O3W (P212121), (010) face, outermost layer a half layer of WO, subsurface O, from the bulk band edges
functional: DFT (r2SCAN)
ionization potential: 8.76 eV

Hf2N4Zr (Cmcm), (011) face, outermost layer N, subsurface N, Hf, N, Zr and Hf, from the bulk band edges
functional: hybrid DFT (HSE06)
ionization potential: 5.91 eV

F3Ga (R-3c), (10-14) face, outermost layer F, subsurface GaF, from the bulk band edges
functional: hybrid DFT (HSE06)
ionization potential: 13.71 eV

Al4SnO7 (Pmn21), (110) surface, ending in O over Sn, from the bulk band edges
functional: DFT (r2SCAN)
ionization potential: 6.48 eV

Ag3F8 (P21/c), (10-1) face, outermost layer AgF3, subsurface a half layer of F and Ag, from the bulk band edges
functional: DFT (r2SCAN)
ionization potential: 8.73 eV

high-temperature La2O6W, (110) face, outermost layer O, subsurface 2 O, a half layer of W, La2O, 2 O, O and LaO2, from the bulk band edges
functional: DFT (r2SCAN)
ionization potential: 6.65 eV

Sr5Si2N6 (C2/c), (11-1) surface, ending in Sr over N, from the bulk band edges
functional: hybrid DFT (HSE06)
ionization potential: 2.34 eV

Nd4Ni3O8 (I4/mmm), (101) face, outermost layer a half layer of O, subsurface Nd, O, Nd, O and NiO, from the bulk band edges
functional: r2SCAN+U
remark: 4f levels left out
ionization potential: 3.58 eV

O9S2Sb2 (P41212), (001) face, outermost layer O, subsurface SbO, from the bulk band edges
functional: DFT (r2SCAN)
ionization potential: 7.15 eV

Bi2BrEuO4 (P4/mmm), (102) face, outermost layer O, subsurface O and Bi, from the bulk band edges
functional: hybrid DFT (HSE06)
ionization potential: 6.32 eV

NaOH (P21/m), (110) surface, ending in H over NaO, from the bulk band edges
functional: r2SCAN+rVV10
ionization potential: 4.08 eV

Nb9VO25 (I-4), (120) surface, ending in O over O, O and O, from the bulk band edges
functional: DFT (r2SCAN)
ionization potential: 7.98 eV

CaCN2 (R-3m), (10-14) surface, ending in N over CaC, from the bulk band edges
functional: DFT (r2SCAN)
ionization potential: 5.71 eV

Ag2RuO2F4 (C2/m), (110) surface, ending in F over Ag, from the bulk band edges
functional: hybrid DFT (HSE06)
ionization potential: 7.49 eV

Nd2(C2O4)3·6H2O (P-1), (1-10) face, outermost layer H, subsurface a half layer of O2H2, H, H, a half layer of O, H, a half layer of O, NdOH (out of NdO2H2), O and CO2, from the bulk band edges
functional: r2SCAN+rVV10
remark: 4f levels left out
ionization potential: 5.99 eV

Ba2SeTe (R-3m), (21-34) face, outermost layer Ba2SeTe, subsurface Ba2SeTe, from the bulk band edges
functional: hybrid DFT (HSE06)
ionization potential: 4.72 eV

CuInSSe (Cc), (010) face, outermost layer CuS, subsurface In, from the bulk band edges
functional: DFT (r2SCAN)
ionization potential: 5.13 eV

La5NO2S4 (C2/m), (201) face, outermost layer S, subsurface N, from the bulk band edges
functional: DFT (r2SCAN)
ionization potential: 4.74 eV

Rb3Er(PO4)2 (P-3m1), (0001) surface, ending in half a plane of Rb over O, from the bulk band edges
functional: hybrid DFT (HSE06)
remark: 4f levels left out
ionization potential: 5.95 eV

PdS4U2 (Fdd2), (121) face, outermost layer U, subsurface 3 S, from the bulk band edges
functional: DFT (r2SCAN)
ionization potential: 4.28 eV

BaCe2FeS5 (I4/mcm), (213) face, outermost layer S, subsurface BaFeS and CeS, from the bulk band edges
functional: DFT (r2SCAN)
ionization potential: 3.99 eV

SbTe2Tl (R-3m), (10-14) face, outermost layer Te, subsurface TlSb, from the bulk band edges
functional: hybrid DFT (HSE06)
ionization potential: 4.42 eV

Mg(H2SO4)2(HSO4)2 (P21/c), (010) surface, ending in 2 H (out of H2O) over O (out of H2O) and O, from the bulk band edges
functional: hybrid DFT (HSE06)
ionization potential: 9.29 eV

CuInSiTe4 (I-4), (001) surface, ending in Si over 2 Te, from the bulk band edges
functional: r2SCAN+rVV10
ionization potential: 5.38 eV

C9H7BrCuN3O2 (P-1), (103) face, outermost layer 2 H, subsurface CuH, from the bulk band edges
functional: r2SCAN+rVV10
ionization potential: 4.48 eV

C18H32MnN2O8P2 (P-1), (010) face, outermost layer H, subsurface H, CH (out of CH2O), 2 H (out of C2H3), H, C2H (out of C2H3), CO, HO (out of CH2O), H, P and 2 H, from the bulk band edges
functional: r2SCAN+rVV10
ionization potential: 3.91 eV

Zn(N3)2 (P21/c), (011) surface, ending in N (out of 3 N) over N, N, 2 N (out of 3 N) and N, from the bulk band edges
functional: hybrid DFT (HSE06)
ionization potential: 7.92 eV

AlCu2GaSe4 (I-4), (001) face, outermost layer a half layer of CuGa, subsurface 2 Se, from the bulk band edges
functional: hybrid DFT (HSE06)
ionization potential: 5.67 eV

CaCu3O4 (Pm-3n), (100) surface, ending in half a plane of CaCu2 over CuO4, from the bulk band edges
functional: DFT (r2SCAN)
ionization potential: 2.98 eV

Al3GaN4 (Pm), (011) face, outermost layer Al2N2, subsurface GaAlN2, from the bulk band edges
functional: hybrid DFT (HSE06)
ionization potential: 6.64 eV

Si2Se3S (Cm), (100) surface, ending in Se over S, from the bulk band edges
functional: hybrid DFT (HSE06)
ionization potential: 6.51 eV

SrZrO3 (Pnma), (010) surface, ending in O over Zr, from the bulk band edges
functional: DFT (r2SCAN)
ionization potential: 5.97 eV